DFT results

Task: estimate the DFT (r2SCAN) result for BaIrAl₄ in Pmma.
Answer: formation energy -0.6 eV/atom

Task: estimate the r2SCAN+D3(BJ) result for a two-dimensional structure of ordered Zr₀.₂₅Ti₀.₇₅Se₂ in R3̄m (1-layer-thick film).
Answer: formation energy -1.3 eV/atom